Computed values

Ca₃B₂S₆ (C2/c, No. 15), holes in the valence band / r2SCAN + SOC / thermopower at 300 K for a doping level of 1e+21 cm⁻³: 62 μV K⁻¹
SO₂ (Aea2, No. 41) / r2SCAN+rVV10 / root-mean-square displacement of sulfur atoms along a at 298 K: 0.194 Å / u_rms(S) along b at 298 K: 0.179 Å / square root of the c-axis mean-square displacement (MSD) of S at 298 K: 0.189 Å / root-mean-square displacement of oxygen atoms along a at 298 K: 0.197 Å / u_rms(O) along b at 298 K: 0.214 Å / square root of the c-axis mean-square displacement (MSD) of O at 298 K: 0.242 Å
ordered In₀.₂₅Al₀.₇₅N (Cm, No. 8) / DFT (r2SCAN) / root-mean-square displacement of indium atoms along a at 298 K: 0.062 Å / u_rms(In) along b at 298 K: 0.062 Å / square root of the c-axis mean-square displacement (MSD) of In at 298 K: 0.060 Å / root-mean-square displacement of aluminum atoms along a at 298 K: 0.059 Å / u_rms(Al) along b at 298 K: 0.058 Å / square root of the c-axis mean-square displacement (MSD) of Al at 298 K: 0.058 Å
Sc₅IrAu₂ (Pbam, No. 55) / DFT (r2SCAN) / absolute value of the nuclear quadrupole coupling constant of gold: 400 MHz / highest nuclear quadrupole resonance frequency of gold: 215 MHz
La₆WO₁₂ (R3̄, No. 148), substitutional Gd on the La site (GdLa), at the chemical potential limit most favorable to the defect / r2SCAN with HSE06 band edges (remark: further charges may be stable) / E_f(q = +1, E_F = E_VBM): -0.76 eV / E_f(q = 0, E_F = E_VBM): 0.15 eV
LuAgSe2 (P212121) / DFT (r2SCAN) / single-axis rms displacement u_rms (Ag, 298 K): 0.171 Å / single-axis rms displacement u_rms (Lu, 298 K): 0.098 Å / single-axis rms displacement u_rms (Se, 298 K): 0.100 Å
ordered AuIn₀.₅Ga₁.₅ (P4̄m2, No. 115), 197Au Mössbauer spectroscopy / DFT (r2SCAN) / Au quadrupole splitting: 0.06 mm/s / electric field gradient V_zz at Au: 0.56 ×10²¹ V/m² / Au-site field-gradient asymmetry parameter: 0.46
Cu2O (Pn-3m), Mn on Cu's site, in the growth that favours it most / r2SCAN with HSE06 band edges (remark: further charges may be stable) / E_f(q = +1, E_F = E_VBM): 1.25 eV
Na₂AuP (Cmcm, No. 63), 197Au Mössbauer spectroscopy / DFT (r2SCAN) / Au quadrupole splitting: -5.83 mm/s / electric field gradient V_zz at Au: -53.6 ×10²¹ V/m² / Au-site field-gradient asymmetry parameter: 0.38
WFe₁₄Si (Cmmm, No. 65) / r2SCAN + SOC / m_orb(W) for M ∥ b: 0.030 Bohr magnetons / W orbital moment for magnetization along the c axis: 0.065 Bohr magnetons / Si orbital moment for magnetization along the c axis: -0.003 Bohr magnetons
Sc₂Te₃ (Fddd, No. 70), holes in the valence band / r2SCAN + SOC (remark: The undoped crystal's own electrons and holes change the coefficient by 10 μV/K or more up to 10¹⁹ per cm³ at 300 K, up to 10²⁰ at 600 K and up to 10²⁰ at 900 K, and the second set's often at heavier doping and lower temperature too. Those values, of which some even have their sign reversed, hang on the overlap, and on giving electrons and holes the same relaxation time. r2SCAN can close a real gap. HSE06 gives these bands a gap of 0.26 eV) / thermopower at 600 K for a doping level of 1e+19 cm⁻³: 4 μV K⁻¹
La6RuIr2Cl3 (C2/m), 193Ir Mössbauer spectrum / r2SCAN+rVV10 / Ir quadrupole splitting: -3.40 mm/s / electric field gradient V_zz at Ir: -22.0 ×10²¹ V/m² / Ir-site field-gradient asymmetry parameter: 0.06